Q: What does HSE06 at r²SCAN's lattice give for N on O's site next to interstitial Cu in α-Al2O3 (R-3c) (charge 0, C1 symmetry)?
A: The ⟨d(N–Al)⟩ over 2 Al neighbors of the defect N is 1.866 Å.